NbYO4 (P2/c, No. 13), (010) face, 5.4 Å film by DFT (r2SCAN) => E_vac − E_CBM 2.9 eV